compound  case  method  remark  result
amorphous HfSiO4  reaction Si-O + CH3OH → Si-OCH3 + H-O of one molecule with one Si-O bond, at one 1.62 Å bond picked for a low transition state, with the attacked Si bonded to 4 O, and the leaving O to 1 Si and 2 Hf at angles of 93° and 171° to the bond, in the product  r2SCAN+rVV10  a learned potential made the glass; other bonds change too; the attacked bond doesn't fully break  leaving-group distance d(Si–O_lg) at the attacked Si 1.74 Å; separation between the Si under attack and the incoming molecule's O 1.94 Å; separation of the migrating hydrogen from the molecule-derived oxygen 3.44 Å; leaving O–transferred H separation 0.99 Å
Y₂Si₂O₇ in non-crystalline form  reaction Si-O + HF → Si-F + H-O of one molecule with one Si-O bond, at one 1.58 Å bond picked for a low transition state, with the attacked Si bonded to 4 O, and the leaving O to 1 Si and 2 Y at angles of 99° and 158° to the bond, in the product  r2SCAN+rVV10  a learned potential made the glass; other bonds change too; the molecule splits at another bond first; the attacked bond doesn't fully break  leaving-group distance d(Si–O_lg) at the attacked Si 1.71 Å; separation between the Si under attack and the incoming molecule's F 1.73 Å; separation of the migrating hydrogen from the molecule-derived fluorine 2.25 Å; leaving O–transferred H separation 0.99 Å